DFT results

orthorhombic MnFe5GeGa in Amm2, No. 38 (+1.5% uniaxial strain along [010]) was studied in HSE, where its DOS near EF (about ±0.2 eV) equals 0.319 states/eV per atom, its spin polarization near EF equals -17.18 % and its largest on-site spin moment equals 4.009 μ_B. Within HSE, CsAlTe2 in C2/c is found to have an average nearest-neighbor distance at the 2-coordinate Te site of 2.623 angstrom. hexagonal Ti3VC2P2 in P-6m2, No. 187 (P-6m2 order with 20% unlike pairs) was studied in rev-vdW-DF2 (remark: doubtful: it includes the strain energy of another functional's geometry), where its E − E(P3m1 ordering) equals -0.316 meV atom⁻¹. monoclinic CuSiS2Se in C2/m, No. 12 (+2.4% biaxial strain in the (001) plane) was studied in rev-vdW-DF2, where its DOS near EF (about ±0.2 eV) equals 0.611 states/eV per atom, its strain-induced change in total energy equals 5.794 meV atom⁻¹ and its mean in-plane normal stress in the tension-positive convention equals 1.837 GPa.